Calculated properties

Q: What does DD-PBE0 on HSE06 geometries give for a Cd-for-Mg substitution in MgO (Fm-3m) (charge +1, spin 1/2, about D2h symmetry)?
A: The summed spin population Σρ(Cd) is 0.12 electrons, the summed spin population Σρ(Mg) is -0.02 electrons and the summed spin population Σρ(O) is 0.90 electrons.

Task: estimate the RPBE//r²SCAN+rVV10 result for the removal of one surface atom as SiBr4(g) on Si(111)(2×2) + 2.6 Br/nm², adsorbed on the bare adatom–rest-atom surface (A = 1.53 nm² per surface cell) (remark: not checked against measurements; an upper bound).
Answer: lowest removal energy found among the sites, with any ligands supplied by the surface 3.97 eV

Task: estimate the r²SCAN on HSE06 geometries result for the Zn-vacancy pair (Zn_Ga–v_N) in wurtzite GaN (charge +1, spin 1/2, about Cs symmetry, nucleus: Ga with 3 N at 1.89 Å, 3.51 Å from the atom with the most spin) (remark: this charge is never the stable one; the isotropic part lacks core polarization; in a test radical the isotropic part was over 25% off the all-electron value).
Answer: isotropic hf interaction constant a of ⁶⁹Ga 33.2 MHz and Ga-69 dipolar hyperfine constant A_dip (A∥ = A_iso + 2A_dip) 24.9 MHz

Task: estimate the DFT-HSE06 result for Hf on Y's site next to interstitial O in cubic Y2O3 (Ia-3) (charge 0, spin 1/2, on the Y site with 6 O at a mean 2.28 Å, about C1 symmetry, nucleus: O with 1 Hf at 2.11 Å, 1 O at 2.16 Å and 3 Y at 2.29 to 2.52 Å, part of the defect and with the most spin) (remark: this charge is never the stable one).
Answer: local p-channel spin population (PAW-sphere projection) 0.506 electrons

Task: estimate the DFT-HSE06 result for the F-Y pair (F_O–Y_Hf) in HfO2 (Pca2_1) (charge +1, spin 1/2, on the O site with 3 Hf at a mean 2.10 Å, about C1 symmetry, nucleus: Hf with 7 O at 2.04 to 2.22 Å, 2.17 Å from the atom with the most spin) (remark: the electron may be partly the host's own; the isotropic part lacks core polarization).
Answer: hafnium-177 hyperfine interaction tensor eigenvalue closest to zero -18.9 MHz, ¹⁷⁷Hf A-tensor eigenvalue of intermediate magnitude -20.3 MHz and principal component of A(¹⁷⁷Hf) with the largest absolute value -21.7 MHz

Q: What does RPBE give for Mo diffusion along the Σ13 (31-40)[0001] symmetric tilt grain boundary in hcp Ru (remark: the same calculation in r2SCAN missed its lab check)?
A: The migration energy of the Mo–vacancy pair on Ru sites along [0001] is 1.50 eV, the migration energy of the Mo–vacancy pair on Ru sites along [5-720] is 1.55 eV, the Em^[0001] (Mo interstitial/interstitialcy) is 0.91 eV and the Em^[5-720] (Mo interstitial/interstitialcy) is 1.96 eV.

Q: What does DFT-HSE06 give for Pt on Ge's site in rutile GeO2 (P42/mnm) (charge +1, spin 1/2, about D2h symmetry, nucleus: O with 1 Pt at 1.91 Å and 2 Ge at 1.92 Å, 1.91 Å from the atom with the most spin, mean of 2 alike) (remark: the sign means little, as η is near 1)?
A: The ¹⁷O quadrupolar coupling constant CQ is 5.90 MHz and the asymmetry of the EFG tensor is 0.94.

Q: What does DFT-HSE06 give for a substitutional Cd dopant in diamond (C) (total magnetic moment 1 μB for q = -1 and 0 μB for q = -2) (remark: such energies were too low in their lab check)?
A: The vertical optical emission energy, conduction band to defect, charge -1 before capture is 1.71 eV, the vertical electron photoionization energy of the defect in charge state -2 is 1.92 eV, the vertical emission energy for radiative hole capture at charge state -2 is 3.37 eV and the E_opt (vertical), hole photoionization to the valence band from charge -1 is 3.59 eV.

Task: estimate the r²SCAN molecular dynamics result for one impact of a neutral 25 eV Ar atom on SiO2 α-quartz (0001) surface with 9.7 geminal SiOH per square nanometre after addition of 5.6 HF per square nanometre (normal incidence (θ = 0°), target point 0.1 Å from the highest Si atom, passing 0.63 Å from O 3.1 Å above the top and 0.63 Å from H 2.6 Å above the top, slab held at 0 K, depth below the uppermost host atom (negative values above it)) (remark: one trajectory, not a mean).
Answer: distance between the projectile and the closest atom at time 1.2 fs 3.33 Å, distance between the projectile and the closest atom at time 7.1 fs 2.70 Å, distance between the projectile and the closest atom at time 13 fs 2.10 Å, distance between the projectile and the closest atom at time 20.4 fs 1.69 Å, distance between the projectile and the closest atom at time 30.3 fs 2.14 Å and distance between the projectile and the closest atom at time 41.2 fs 2.24 Å

Q: What does DFT-r2SCAN give for an O atom (bonded to 1 In and 2 Ga; 2.39 Å from the defect) at an O vacancy (charge +2; the missing O was bonded to 1 In and 2 Ga; nearest metals Ga at 1.7 Å, In at 2.3 Å, Ga at 2.9 Å, Ga at 3.0 Å and In at 3.5 Å) in amorphous multicomponent oxide with In, Ga and Zn cations in a mole ratio of 3:2:1 (remark: such values missed their lab check; a learned potential made the glass)?
A: The ¹⁷O quadrupolar coupling constant C_Q is 4.95 MHz and the asymmetry ηQ of the quadrupole coupling tensor is 0.53.

Task: estimate the HSE06 ΔSCF on r²SCAN geometries result for a Zn atom (with a share of the trapped electrons; neighbours O at 2.04, 2.05 and 2.11 Å; nearest metal Zn at 2.58 Å; 1.67 Å from the defect) at an O vacancy (charge 0; the missing O was bonded to 3 Zn; nearest metals Zn at 1.6 Å, Zn at 1.7 Å, Zn at 2.1 Å, Zn at 3.0 Å and Zn at 3.0 Å) in amorphous multicomponent oxide with In, Ga and Zn cations in a mole ratio of 1:1:4 (remark: not checked against measurements; a learned potential made the glass).
Answer: Zn 2p XPS binding energy shift vs. the mean over Zn atoms in the defect-free film -0.25 eV

Q: What does DFT-r2SCAN give for Ag on In's site in InAl3P4 (P-43m) (an ordered alloy) (remark: this charge state isn't settled)?
A: The Q_Bader(Ag), q = +1 is 0.21 e and the Q_Bader(Ag), q = 0 is 0.19 e.

Task: estimate the r²SCAN with semicore states result for an O atom (bonded to 4 In at 2.02 to 2.58 Å) in amorphous In-Ga-Zn oxide (In:Ga:Zn = 5:1:6) (defect-free, quenched sample 6) (remark: such values missed their lab check; a learned potential made the glass).
Answer: ¹⁷O quadrupolar coupling constant C_Q 3.50 MHz

Q: What does TASK on r²SCAN+rVV10 geometries give for 2H-stacked MoS2 (P63/mmc) in which tin substitutes for 4.17% of the molybdenum atoms (impurity density 7.7×10²⁰ cm⁻³) (bulk van der Waals crystal, ordered neutral dopants, lattice fixed at undoped-host r2SCAN+rVV10 values, mm2 (C2v) site, without spin-orbit coupling) (remark: not checked against measurements; another form is close in energy, and other methods may prefer it; its carriers are neither clearly free nor bound)?
A: The change in energy on doping of the lowest component of the split majority-spin conduction band edge is -0.411 eV, the lowest majority-spin CBM sublevel spectral weight is 7 %, the change in energy on doping of the second-lowest component of the split majority-spin conduction band edge is -0.203 eV, the spectral weight of level 2 (second-lowest in energy) of the split conduction band edge, majority spin is 12 %, the change on doping of the energy of the third-lowest level split off the conduction band edge, majority-spin channel is -0.124 eV and the spectral weight of level 3 (third-lowest in energy) of the split conduction band edge, majority spin is 18 %.

Q: What does LAK on r²SCAN+rVV10 geometries give for 2H-stacked MoTe2 (P63/mmc) in which tantalum substitutes for 2% of the molybdenum atoms (impurity density 2.6×10²⁰ cm⁻³) (ordered uncharged dopants in a bulk layered crystal, r2SCAN+rVV10-optimized lattice of the undoped material, spin-orbit effects ignored) (remark: not checked against measurements)?
A: The energy of the K conduction valley above the CBM, undoped host is 0.171 eV, the change upon doping in the energy offset of the K conduction valley from the CBM is 0.004 eV, the E_VBM − Ev(K) in the undoped host is 0.025 eV and the variation with doping of the valence-band valley depth at K below the VB maximum is -0.013 eV.

Q: What does r²SCAN+rVV10 give for the band of the skeletal bend at C bonded to two C, Mo and N (mixed with the Mo-C stretch of C bonded to two C, Mo and N; the highest in wavenumber of 3 such; one mode per cell) at the reacting site after the step aniline → NHPh* + H* (aniline dissociates at a bond to H) on pristine Mo(110) (A_cell = 1.1 nm²) (remark: such values missed their lab check in r2SCAN+rVV10; the product may have lower forms)?
A: The harmonic frequency is 629 cm-1.

Task: estimate the DFT-r2SCAN result for an O atom (bonded to 2 Ga and 1 Zn; 3.99 Å from the defect) at interstitial H (charge -1; as a hydroxyl; nearest metals Ga at 2.4 Å, Zn at 2.6 Å, Zn at 2.7 Å, Zn at 3.1 Å and Ga at 3.2 Å) in a-GaZnO (Ga:Zn = 2:1) (remark: such values missed their lab check; a learned potential made the glass; metals trap two of the electrons).
Answer: ¹⁷O quadrupolar coupling constant C_Q 4.60 MHz and asymmetry ηQ of the quadrupole coupling tensor 0.30

Task: estimate the DFT-HSE06 result for the B-C pair (B_Al–C_N) in w-AlN (charge 0, spin 1/2, about C1 symmetry, nucleus: B with 1 C at 1.65 Å and 3 N at 1.66 to 1.69 Å, part of the defect, 1.65 Å from the atom with the most spin).
Answer: ¹¹B quadrupolar coupling constant CQ -1.10 MHz, asymmetry of the EFG tensor 0.17, site spin magnetisation (Voronoi-cell integration) -0.009 electrons, net s-electron spin within the atom's projector augmented-wave sphere -0.004 electrons and local p-channel spin population (PAW-sphere projection) -0.013 electrons

Q: What does DFT-r2SCAN give for the complex of O with a Si dangling bond (three Si neighbors) in the vicinity of the Si(001)/HfO2 interface (0.7 Å inside the Si from interface 2, where its bottom (001) surface meets HfO2) (remark: one site in one model; shallow levels aren't counted; a lower structure may be missing; the passivant also bonds to other atoms)?
A: The stable charge state throughout the Si band gap is -1 e.

Task: estimate the LAK result for interstitial hydrogen in an m-HfO2(010) stack contacted on both sides by TiN(001) electrodes, with an O excess of 7.5 nm⁻² (electrode side of interface 2, 3.9 Å from the interface, 9.4×10¹³ /cm²) (remark: one site in one model; only metastable here; not checked against measurements).
Answer: E^f at EF of the metal electrode, vs. H2 molecules 2.24 eV

Q: What does r²SCAN+rVV10 give for the etch step H(g) → H (on the site's own C), with the surface's Si-C (the named bond) parted, which frees CH4 (the first reaction of H• near the C-Si back bond of (*Si)CH3; once the site has reacted with 2 H2) on 4H-SiC(000-1) slab whose top-layer C atoms are each capped with a single H (0.98 nm² slab model) (remark: not checked against measurements; on the hexagonally stacked one of this polytype's two terraces)?
A: The energy of adsorption before reaction (negative = favourable) is -0.09 eV and the reaction energy from separated reactants to product is -2.78 eV.

Q: What does r²SCAN+rVV10//rev-vdW-DF2 give for CO adsorbed on Al/Ni-terminated NiAl(110) precovered with 4.3 Al(CH3) per nm² (0.94 nm² cell) (remark: the same calculation in rev-vdW-DF2 missed its lab check on clean surfaces)?
A: The adsorbate binding energy (negative = attractive) is -1.50 eV and the ΔΔE_ads vs. clean surface (positive = weaker binding) is -0.04 eV.

Task: estimate the DFT-HSE06 result for near-interfacial O_i defect in an a-HfO2/a-In2O3 stack (distance to interface 1 = 6.8 Å, in a-In2O3, local coordination 1 In + 2 O at q = +2, 4 In at q = -2) (remark: one site in one model; a metastable level; the glass itself may hold the carrier; includes a wider rearrangement of the stack; the defect moves or rebonds away from this site; not converged with the cell's size; its depth differs with its charge; this method missed its lab check).
Answer: thermodynamic transition level ε(-1/-2) relative to the valence band maximum of amorphous In2O3 1.42 eV, thermodynamic transition level (-1/-2), energy below the conduction band minimum of amorphous In2O3 0.62 eV, thermodynamic transition level ε(-1/-2) relative to the valence band maximum of amorphous HfO2 1.65 eV and thermodynamic transition level (-1/-2), energy below the conduction band minimum of amorphous HfO2 3.90 eV

Q: What does HSE06 + transition-state theory with r²SCAN prefactors give for one Cl atom replacing one O atom in amorphous In-Ga-Zn oxide (In:Ga:Zn atomic ratio 5:1:3) (mean across sites) (remark: a learned potential made the glass; not checked against measurements; a lower hop is often missed; one hop doesn't show how mobile it is)?
A: The log10 of the Cl jump frequency per second via the lowest-barrier path, q = +1, at 100 °C is -4.3, the log10 of the Cl jump frequency per second via the lowest-barrier path, q = +1, at 250 °C is 0.6 and the log10 of the Cl jump frequency per second via the lowest-barrier path, q = +1, at 400 °C is 3.3.

Q: What does r²SCAN ΔSCF on r²SCAN+rVV10 geometries give for a surface Ta atom (bonded to 10 Ta, and to 2 F of the adsorbate; level with the adsorbate-free surface's top heavy atom) beside reacted WF6 (split into F4W (on Ta) and 2 × F (on Ta)) on bare Ta(110) surface (at a coverage of 0.81/nm²) (remark: its lab check passed, but had no case like this; other products may be lower)?
A: The EB(Ta 4f7/2) (EF = 0, calibrated to one experimental line) is 22.44 eV, the Ta 4f7/2 relative binding energy (substrate line set to zero) is 0.87 eV, the Ta 4f7/2 CLS in the initial-state approximation, relative to the substrate peak is 0.99 eV and the final-state term of ΔEB(Ta 4f7/2) relative to the substrate peak is -0.12 eV.

Task: estimate the DD-PBE0 on HSE06 geometries result for a Tc-for-Ti substitution in rutile (TiO2) (charge 0, spin 3/2, about D2h symmetry, nucleus: Ti with 6 O at 1.93 to 2.00 Å, 2.98 Å from the atom with the most spin, mean of 2 alike).
Answer: site spin magnetisation (Voronoi-cell integration) 0.015 electrons

Q: What does PBEsol + Kubo-Greenwood give for random substitution of aluminum by cobalt in CoAl (Pm-3m) (Mott two-current model, 2.8 in every 100 lattice sites, equivalent to 6% of Al sites, spins initialized ferromagnetically, lattice vibrations neglected, direction-averaged) (remark: the extrapolation to zero broadening is over 20% unsure; spin mixing could raise it)?
A: The ρ0 is 65.4 μΩ-cm and the residual electrical resistivity normalized by defect concentration is 23 μΩ cm per % of sites.

Task: estimate the harmonic transition-state theory on optB88-vdW//rev-vdW-DF2 result for the reaction AlH2(acac)* → AlH(acac)* + H* on Al-terminated Ni2Al3(10-11) (acac: acetylacetonate) (remark: the same calculation in rev-vdW-DF2 missed its lab check on barriers; a bond is so stretched that an adsorbate may be little more than its pieces).
Answer: 200 °C forward rate constant, log10(k/s⁻¹) 9.1, 300 °C forward rate constant, log10(k/s⁻¹) 9.8 and 400 °C forward rate constant, log10(k/s⁻¹) 10.4

Q: What does DFT (LDA) give for layered hexagonal (held flat) Al0.67Sc0.33N with Hf on 8.33% of the cation sites and C on 8.33% of the anion sites (stress-free, one quasi-random Al28Sc16Hf4C4N44 cell) (remark: the same calculation in HSE06 missed its lab check)?
A: The calculated energy band gap (counting any defect levels) is 0.46 eV.

Q: What does DD-r²SCAN give for an Al-for-B substitution in h-BN (P6_3/mmc) (total magnetic moment 1 μB for q = -1 and 0 μB for q = -2) (remark: one charge is never the lowest (negative U))?
A: The generalised configuration coordinate offset ΔQ between the -1 and -2 charge states is 2.03 amu^½ Å and the maximum atomic displacement between charge states -1 and -2 is 0.20 Å.

Q: What does DFT-PBEsol give for tetragonal Hf0.5Zr0.5O2:Sc,Mo (P42/nmc, 12.5% Sc and 6.25% Mo relative to all cations) (fully relaxed, single Hf13Zr13Sc4Mo2O64 SQS) (remark: the same calculation in r2SCAN+rVV10 missed its lab check)?
A: The E − E_Pca2_1 is 12.4 meV per formula unit.

Q: What does ωB97X-D3(BJ) give for the reactant complex of the gas-phase protolysis TaHCp2Cl2 + HCl → TaCp2Cl3 + H2 (multiplicity = 1)?
A: The hydrogen–hydrogen distance for the bond formed by the reaction is 2.28 Å and the Mayer bond index for the H-H bond formed by the reaction is 0.00.